First-principles data

ZnCuRuMg [#47], (001) plane strained biaxially by +3.6%, remaining dimensions unchanged / PET-MAD-S 1.6 (machine-learned potential) / energy relative to the unstrained cell: 30.54 meV/atom / mean in-plane stress, positive in tension: 9.119 GPa
Ni5Ag3 [Fmmm], -3.6% uniaxial strain along [100] / PET-OMat-S (machine-learned potential) / energy relative to the unstrained cell: 9.704 meV/atom / uniaxial stress, positive in tension: -7.079 GPa